Computed values

Crystal & Symmetry & Method & Remark & E_form [eV atom⁻¹] \\
\hline
cubic Cs2NaAlBr6 & Fm-3m, No. 225 & PET-MAD-S 1.6 (machine-learned potential) & - & -1.84 \\
Na2LiRhH6 & Fm-3m & vdW-DF3-opt1 & - & -0.43 \\
monoclinic Sc6Bi4SeS & C2/m, No. 12 & BEEF-vdW & - & -0.92 \\
trigonal TiSi2C3 & P3m1, No. 156 & DFT (r2SCAN) & - & -0.27 \\
orthorhombic CdHg4STe4 & Imm2, No. 44 & DFT-LDA & doubtful: it includes the strain energy of another functional's geometry & -0.19 \\
orthorhombic MgHg3S2Se2 & Fmm2, No. 42 & PET-OMat-S (machine-learned potential) & - & -0.44 \\
hexagonal SrAgSi & P63/mmc, No. 194 & optB86b-vdW & - & -0.34 \\
triclinic Tl2In2BrCl5 & P1, No. 1 & PET-OMAD-S (machine-learned potential) & - & -0.99 \\